crystal; symmetry; functional; V/N [A^3/atom]
tetragonal ZrNiGeAs; P4/nmm, no. 129; MACE-MPA-0 (machine-learned potential); 16.3